Calculated properties

Within r2SCAN, GaAlP$_2$ (P-4m2, #115) is found to have a lattice thermal conductivity along the most conductive direction at 300 K (BTE, r2SCAN) of 57.28 W/mK. Within r2SCAN, In$_3$AlN$_4$ (Cm, #8) is found to have a lattice thermal conductivity along the most conductive direction at 300 K (BTE, r2SCAN) of 67.61 W/mK.